Simulation summary

Q: What does GGA-PBEsol give for the band of the rock of CH3 bonded to C (mixed with the Hf-N stretch of N bonded to two C and Hf; symmetric N-C stretch of CH2 bonded to C and N; the 5th highest in wavenumber of 7 such; one mode per cell) at the reacting site after the step O-H* + Hf(NEt2)4 → O-Hf(NEt2)3* + HNEt2 on α-cristobalite SiO<sub>2</sub>(101) with a single-silanol density of 4.9 nm⁻² (lateral cell size 1.6 nm²) (remark: such values missed their lab check in r2SCAN+rVV10; the product may have lower forms)?
A: The vibrational frequency in the harmonic approximation is 580 cm-1.